| Compound | Space group | System | Functional | Remark | Result | observed |
|---|---|---|---|---|---|---|
| orthorhombic zirconium platinum germanide (ZrPtGe₂) | Pmn2₁ | (100) surface plane, 4.1-Å-thick slab | PBE | - | average nearest-neighbor distance 2.648 Å; height difference between the highest and lowest nuclei in the film 2.997 Å; shortest nearest-neighbor distance 2.618 Å | - |
| Cr2Si2Te5S | - | sheet | WC | doubtful | electron affinity (EA) 4.61 eV | - |
| tetragonal Cu-Al compound CuAl₂ | I4/mmm | point defect Pt_{Cu}, 1/9 substitution | MACE-MPA-0 (machine-learned potential) | doubtful: it includes the strain energy of another functional's geometry | substitution energy E_sub -1.81 eV | - |
| trigonal cadmium mercury selenide (CdHg₂Se₃) | P3m1 | point defect V_{Hg}⁰ (site 1 of 2), pure-element reservoirs, 24-atom supercell | r2SCAN | - | E_f 2.26 eV | - |
| KF | Fm-3m | (110) surface, 5.6 Å film | PBE+D3(BJ) | - | ionization potential (IP) 5.44 eV | KF (Fm-3m): ionisation energy 10.44 eV (photoelectric threshold) |
| GaBN2 | P3m1 | (11-20) surface, 7.2 Å film | r2SCAN | - | ionization potential (IP) 5.40 eV | - |
| α-V₂O₅ | Pmmn | 2D form, number of layers: 1 | PBE+D3(BJ) | - | E_form -2.17 eV per atom | - |
| Pt4SeS7 | P3m1 | - | LDA | - | electron effective mass 0.26 m_e | - |
| In4NP3 | R3m | - | PBE | - | volume per atom 23.8 Å³ per atom | - |
| La4Pb3 | I-43d | - | r2SCAN | - | electronic density of states near the Fermi level (within about 0.4 eV) 0.492 states/eV per atom | - |
| trigonal mercury zinc sulfide (HgZnS₂) | P3m1 | - | HSE06 | - | theoretical widest DOS gap near the Fermi level EF 1.306 eV; theoretical HOMO-LUMO energy gap ΔEHL 1.306 eV | - |
| orthorhombic zirconium ruthenium silicide (ZrRuSi₂) | Pmc2₁ | - | PBEsol | - | cell parameter a 3.031 Å; b lattice parameter 7.058 Å; c 5.816 Å; density 6.631 g cm⁻³; average nearest-neighbor distance 2.489 Å; shortest nearest-neighbor distance 2.390 Å | - |
| monoclinic Pt₃ZnSO₅ | Pm | - | r2SCAN | doubtful: it includes the strain energy of another functional's geometry | E_form -0.74 eV per atom | - |
| rhombohedral gallium aluminum phosphide (Ga₃Al₂P₅) | R3m | (112̄0) surface plane, 5.8-Å-thick slab | PBEsol | - | ionization potential (IP) 5.52 eV | - |
| cubic lead germanide (PbGe) | F4̄3m | (110) surface plane, 11.4-Å-thick slab | PBEsol+D3 | doubtful: it includes the strain energy of another functional's geometry | surface energy γ 0.70 J m-2 | - |
| monoclinic GaAl₂BN₄ | Pm | point defect V_{B}⁰, calculated in a cell of 32 atoms | rev-vdW-DF2 | - | total spin magnetic moment of the cell 0.999 Bohr magnetons; highest spin moment of any atom 0.214 Bohr magnetons | - |